ordered In0.25Sc0.25Al0.5N (I-4m2) by SCAN => CBM effective mass 0.53 m_0
CaTiSeO6 (P312) by SevenNet-l3i5 (machine-learned potential) => elastic stiffness constant C44 35.71 GPa, Poisson's ratio (Hill) 0.307, longitudinal sound velocity vl (polycrystalline) 6.472 km s⁻¹, shear sound speed (polycrystalline) 3.418 km s⁻¹, θD from the mean sound velocity 490.9 K
CaZn3In (I4mm), -1% biaxial strain in the (100) plane by r2SCAN meta-GGA => strain along the (100) plane normal 1.161 %
Au4ScCa3 (P4/mmm), (001)-plane biaxial strain: -4.5% by r2SCAN-L => density of states within about 0.2 eV of the Fermi energy 0.678 states/eV per atom
WLi2NaF6 (R-3) by SevenNet-l3i5 (machine-learned potential) => V/N 13 Å³/atom
ordered TiIn0.5Al0.5 (P4/mmm), (100)-plane biaxial strain: +1.6% by r2SCAN+SOC => V/N 18 Å³/atom
MnSnNi6 (P4/mmm) by GGA-PBEsol => V/N 12 Å³/atom
HfTiRuCo (P4mm) by DFT-LDA => density of states within about 0.2 eV of the Fermi energy 0.791 states/eV per atom, average vF 2.920 10⁵ m/s